Computed values

NiCoHfSi3 [R3m, #160], neutral Co_{i}, cell size N_atoms = 24 / PBEsol / DOS within ~0.4 eV of E_F: 0.397 states/eV per atom
Ta2Mo5 [R-3m] / r2SCAN / a-axis lattice constant: 4.503 angstrom / lattice parameter c: 19.39 angstrom
NiNbTa [Fddd, #70], (100) surface, 5.0-Å-thick slab / PBEsol / work function φ: 4.3 eV
InPd2Gd [Fm-3m, #225], (110) surface, 9.5-Å-thick slab / PBEsol / net spin moment: 1.8 μ_B/atom
GaTi3CN [P-3m1, #164], Sn_{Ga}, site fraction 1/8 / HSE06 / DOS within ~0.4 eV of E_F: 0.312 states/eV per atom
Y4CS3 [I4/mmm, #139], P_{S} (site 1 of 2), site fraction 1/12 / HSE06 / DOS within ~0.4 eV of E_F: 0.239 states/eV per atom
Cs3IrF6 [C2/m], (010) surface, 6.4 Å film / r2SCAN / ionization potential (IP): 3.4 eV
ZrHf3O2 [Imma, #74] / HSE06 (remark: doubtful: the cell and its end members may not have kept one structure) / excess enthalpy over a mechanical mixture of P42/mnm Zr2O and P42/mnm Hf2O: -0.383 meV/atom
Mn3Fe2Si3 [P63/mcm], Ni substituting for Mn, 1 in 12 / PBEsol (remark: doubtful) / a-axis lattice constant: 6.656 angstrom / lattice parameter c: 4.619 angstrom / average bond length at the dopant site (15 nearest neighbors): 2.675 angstrom / atomic volume change ΔΩ/Ω_0: 2.646 %
PbCO2Cl [C2/m], P substituting for C, 1 in 8 / r²SCAN+rVV10 / total magnetic moment per cell: 1 μB
PtHf4S10 [C2/m, #12], two-dimensional (2D) nanosheet, 2 layers thick / r²SCAN+D3(BJ) / mean nearest-neighbour distance: 2.497 angstrom / vertical distance between the top and bottom atoms: 8.828 angstrom / mean layer spacing: 5.902 angstrom
InPdTiZr [P4mm, #99], (110) surface, 12.8-Å-thick slab / PET-MAD-S 1.6 (machine-learned potential) / surface formation energy: 1.4 J/m^2
CrLiRb2I6 [P-3m1, #164] / PET-OMat-S (machine-learned potential) (remark: without LO-TO splitting) / highest-frequency Γ mode without LO–TO splitting: 244 cm-1
Al5BN3As3 [P3m1, #156], Si_{As} (site 3 of 3), site fraction 1/12 / mBEEF (remark: doubtful: it includes the strain energy of another functional's geometry) / substitutional energy: 1.2 eV
Ni2La3N3P2 [I4/mmm, #139], neutral V_{N} (next to 6 La), cell size N_atoms = 50 / r²SCAN+rVV10 / DOS within ~0.4 eV of E_F: 0.271 states/eV per atom / spin polarisation in the vicinity of the Fermi level: -3.56 % / total magnetic moment per cell: 0.991 μB / maximum atom-resolved spin moment: 0.034 μB
AgMgP [F-43m, #216], (110) surface, 8.6-Å-thick slab / r2SCAN / computed E_g^dir: 0.427 eV
hafnium lead carbide MAX phase, N_{C}, site fraction 1/8 / r²SCAN+SOC (remark: doubtful: it includes the strain energy of another functional's geometry) / substitutional energy: -0.9 eV
tetragonal scheelite BVO, (101) surface, 9.3-Å-thick slab / r2SCAN / mean nearest-neighbour distance: 1.787 angstrom / slab thickness between the outermost nuclei: 8.517 angstrom / shortest interatomic distance: 1.646 angstrom
Mo2WTaC4 [P3m1, #156], B_{C} (next to 3 Ta and 3 W), site fraction 1/16 / r²SCAN+rVV10 / substitutional energy: 1.3 eV
Al4RhMg2Ge2 [C2/m, #12], Sn_{Al}, site fraction 1/16 / BLYP (remark: doubtful: it includes the strain energy of another functional's geometry) / substitutional energy: 1.6 eV
Ga4AlN3As2 [P1, #1] / PBEsol / computed VBM–CBM gap: 0.8 eV
iridium tetrafluoride [Fdd2, #43], (100) surface, 14.0-Å-thick slab / HSE06 / net spin moment: 0.3 μ_B/atom
Hf2ZrS4Se2 [P3m1], I substituting for Se (next to 3 Hf), 1 in 8 / HSE06+D3(BJ) / computed widest band gap in the vicinity of the Fermi level: 0.843 eV / computed E_gap (HOMO-LUMO): 0.000 eV
Al3InPAs3 [P3m1, #156], neutral Al_{In}, cell size N_atoms = 32 / r²SCAN+D3(BJ)-ATM / computed widest band gap in the vicinity of the Fermi level: 1.647 eV / computed E_gap (HOMO-LUMO): 1.647 eV